DFT results

AlN(0001), with NH2 on three in four of the top Al atoms and NH3 on the rest, then modified (NH2 replaced by F: 1.0 per nm²), recoil ejection of AlF from the surface, single trajectory, 15.69 eV kick to the whole AlF group along the outward normal (3 Al-N surface bonds, Al 2.52 Å below the topmost atom), 1.00 nm² cell at 0 K, fragment taken as the kicked atoms with the ligands they carried, less any lost on the way by r2SCAN molecular dynamics (remark: may be off, as the trajectory didn't conserve energy well) -> magnetic moment within the departing fragment's atomic spheres at 90.61 fs 0.25 μ_B, magnetic moment within the departing fragment's atomic spheres at 175.72 fs 0.00 μ_B, magnetic moment within the departing fragment's atomic spheres at 211.72 fs 0.00 μ_B, magnetic moment within the departing fragment's atomic spheres at 236.56 fs 0.00 μ_B, magnetic moment within the departing fragment's atomic spheres at 265.68 fs 0.00 μ_B
N-modified Mo(110) (7.2 N nm⁻² added to the bare surface), recoil ejection of MoN from the surface, whole MoN group kicked away from the surface along its normal, ligands shared with neighbours included, 10 Mo-Mo, 1 Mo-N and 2 N-Mo surface bonds, Mo 1.01 Å below the topmost atom, 0.84 nm² slab cell at 0 K, single trajectory, 16.71 eV recoil, fragment = kicked atoms and clinging ligands, less whatever has broken away by r2SCAN molecular dynamics -> magnetic moment within the departing fragment's atomic spheres at 92.17 fs 3.83 μ_B, magnetic moment within the departing fragment's atomic spheres at 111.72 fs 4.09 μ_B, magnetic moment within the departing fragment's atomic spheres at 132.5 fs 4.48 μ_B, magnetic moment within the departing fragment's atomic spheres at 151.83 fs 3.95 μ_B